When TiNbRh6Pb4 [Cmmm] is calculated with HISS+SOC, the average DOS within approximately ±0.4 eV of the Fermi level is 0.493 states/eV per atom.
When HfTa2C [Cmmm] (Cmmm order with 67% unlike pairs) is calculated with BEEF-vdW, the average DOS within approximately ±0.4 eV of the Fermi level is 0.506 states/eV per atom.
We ran r2SCAN on Ca5Ir3S12 [P-62m] (+0.8% uniaxial strain along [1-100]) and found that its average DOS within approximately ±0.4 eV of the Fermi level is 0.650 states/eV per atom, its energy relative to the unstrained structure is 0.105 meV/atom and its tension-positive uniaxial stress is 0.179 GPa.
We ran optB88-vdW on TiTa3SSe7 [Pm] and found that its average DOS within approximately ±0.4 eV of the Fermi level is 0.665 states/eV per atom.
We ran PBEsol on Sr3Ru2O7 [I4/mmm] (+2% biaxial strain in the (110) plane, other dimensions held) and found that its average DOS within approximately ±0.4 eV of the Fermi level is 0.463 states/eV per atom, its spin polarization P close to the Fermi level is -17.03 %, its maximum local spin moment is 1.058 μ_B, its energy relative to the unstrained structure is 10.52 meV/atom and its mean in-plane stress (negative in compression) is 6.293 GPa.
We ran r²SCAN+D3(BJ) on TaW3S7Te [P3m1] (-1.5% uniaxial strain along [11-20]) and found that its average DOS within approximately ±0.4 eV of the Fermi level is 0.211 states/eV per atom, its energy relative to the unstrained structure is 3.054 meV/atom and its tension-positive uniaxial stress is -3.400 GPa.
We ran HSE06 on Zr5CdPb3 [P6_3/mcm] and found that its average DOS within approximately ±0.4 eV of the Fermi level is 0.587 states/eV per atom.
When Pd2SnSb [Amm2] is calculated with LDA (remark: doubtful), the average DOS within approximately ±0.4 eV of the Fermi level is 0.357 states/eV per atom.
When HfScIr2 [P4_2/mmc] (+2.4% uniaxial strain along [100]) is calculated with r2SCAN (remark: doubtful: the cells may differ in a second way, such as a distortion that only some of them made, so their differences needn't come from the stated change), the average DOS within approximately ±0.4 eV of the Fermi level is 0.527 states/eV per atom.
When InSb [Cmcm] (+1.5% shear strain between [010] and [100]) is calculated with PBEsol, the average DOS within approximately ±0.4 eV of the Fermi level is 0.381 states/eV per atom and the shearing stress (τ) is 0.443 GPa.
When spinel ZnTi2O4 (-1% biaxial strain in the (111) plane) is calculated with r2SCAN, the average DOS within approximately ±0.4 eV of the Fermi level is 0.561 states/eV per atom, the energy relative to the unstrained structure is 1.643 meV/atom and the mean in-plane stress (negative in compression) is -2.397 GPa.
We ran PBEsol on FeAg2 [Pnma] and found that its average DOS within approximately ±0.4 eV of the Fermi level is 0.587 states/eV per atom, its spin polarization P close to the Fermi level is -47.49 % and its maximum local spin moment is 2.659 μ_B.
When W3GaC2 [P6_3/mmc] is calculated with LDA, the average DOS within approximately ±0.4 eV of the Fermi level is 0.602 states/eV per atom.
We ran HSE06 on Au8Zn2Mg [C2/m] (on the lattice of Au8Zn2Ga) and found that its average DOS within approximately ±0.4 eV of the Fermi level is 0.227 states/eV per atom.
We ran vdW-DF2 on Ag2Zn5Al [Pbam] and found that its average DOS within approximately ±0.4 eV of the Fermi level is 0.310 states/eV per atom.
When Cd7S5SeTe [R3m] (at 6 GPa) is calculated with r2SCAN, the average DOS within approximately ±0.4 eV of the Fermi level is 0.086 states/eV per atom.
We ran PBEsol on Sc8SnPb3N2 [Amm2] and found that its average DOS within approximately ±0.4 eV of the Fermi level is 0.617 states/eV per atom.
When HfZr6In [Amm2] (+1.6% uniaxial strain along [001], other dimensions held) is calculated with HSE06, the average DOS within approximately ±0.4 eV of the Fermi level is 0.941 states/eV per atom, the energy relative to the unstrained structure is 3.098 meV/atom and the tension-positive uniaxial stress is 2.612 GPa.
When BaGa6 [Cmcm] is calculated with r2SCAN, the average DOS within approximately ±0.4 eV of the Fermi level is 0.300 states/eV per atom.
When SrPdFeSb2 [F222] is calculated with r2SCAN, the average DOS within approximately ±0.4 eV of the Fermi level is 0.447 states/eV per atom and the maximum local spin moment is 2.753 μ_B.
When Ba3PtO4 [R-3c] is calculated with r2SCAN, the average DOS within approximately ±0.4 eV of the Fermi level is 0.672 states/eV per atom.
When SrCuO6I [P-31c] (-3% biaxial strain in the (0001) plane, other dimensions held) is calculated with r2SCAN (remark: doubtful: the average over energy may be far from the value at the Fermi level itself, and can even change the other way), the average DOS within approximately ±0.4 eV of the Fermi level is 0.550 states/eV per atom.
When Tl2BiO5 [C2/c] (-2.25% uniaxial strain along [100]) is calculated with LDA, the average DOS within approximately ±0.4 eV of the Fermi level is 0.209 states/eV per atom.
When Cr3Mo3Si2 [R-3] (at 7.5 GPa) is calculated with r2SCAN, the average DOS within approximately ±0.4 eV of the Fermi level is 0.569 states/eV per atom.
When UPdSb2 [P4/nmm] is calculated with r2SCAN, the average DOS within approximately ±0.4 eV of the Fermi level is 1.150 states/eV per atom and the maximum local spin moment is 2.315 μ_B.
We ran OFR2 on ScHf2Ru9 [R-3m] and found that its average DOS within approximately ±0.4 eV of the Fermi level is 1.182 states/eV per atom.
We ran r2SCAN on Y4CoIrPd [P2/m] and found that its average DOS within approximately ±0.4 eV of the Fermi level is 0.526 states/eV per atom, its Voigt–Reuss–Hill shear modulus is 35.62 GPa, its Hill-averaged Young's modulus is 94.28 GPa, its VRH Poisson's ratio is 0.323, its polycrystalline longitudinal sound velocity is 4.238 km/s and its polycrystalline transverse sound velocity is 2.166 km/s.
We ran rev-vdW-DF2 on Sr3Ta2TiO9 [P-3m1] and found that its average DOS within approximately ±0.4 eV of the Fermi level is 0.231 states/eV per atom.
When Fe12NiPd3 [Pm-3m] (on the lattice of Fe12Co3Ni) is calculated with r2SCAN, the average DOS within approximately ±0.4 eV of the Fermi level is 0.714 states/eV per atom, the spin polarization P close to the Fermi level is -65.47 % and the maximum local spin moment is 3.048 μ_B.
We ran HSE06 on Fe4Pt6CoNi [P4/mmm] (at 6 GPa) and found that its average DOS within approximately ±0.4 eV of the Fermi level is 0.404 states/eV per atom, its spin polarization P close to the Fermi level is -46.33 % and its maximum local spin moment is 3.431 μ_B.
We ran LDA on Zr8Pt4Zn3Hg [Immm] and found that its average DOS within approximately ±0.4 eV of the Fermi level is 0.957 states/eV per atom.
We ran TM on Ir3Sn7 [Im-3m] and found that its average DOS within approximately ±0.4 eV of the Fermi level is 0.275 states/eV per atom.